Calculated properties

According to EAM (force field), PtAu [P-6m2] (biaxially strained by +0.75% in the (0001) plane) (remark: without LO-TO splitting) has a maximum zone-center phonon frequency (no LO-TO splitting) of 140 1/cm. According to PET-OMat-S (machine-learned potential), TiO [Fm-3m] (remark: without LO-TO splitting) has a maximum zone-center phonon frequency (no LO-TO splitting) of 462 1/cm. At the PBE level, hexagonal K₂CO₃ (under uniaxial strain of +3% in the [0001] direction, other dimensions fixed) (remark: without LO-TO splitting) shows a maximum zone-center phonon frequency (no LO-TO splitting) of 1364 1/cm. At the SevenNet-l3i5 (machine-learned potential) level, GeZr₂O₆ [Immm] (remark: without LO-TO splitting) shows a maximum zone-center phonon frequency (no LO-TO splitting) of 643 1/cm.